DFT results

[HSE03] Tl2PbMo2O8 (R-3m): computed band gap = 4.05 eV
[WC] CrCu5As (P4/mmm) (remark: not the ground state): computed band gap = 0.00 eV